Si2CN4(100) [Aea2] contacted by ZrC(100) [Fm-3m]
functional: r²SCAN+rVV10 with HSE06 band edges
remark: this method failed a lab check: a barrier's change between two metals on one substrate
E_c − E_F at the interface: 3.64 eV
E_F − E_v at the interface: 2.13 eV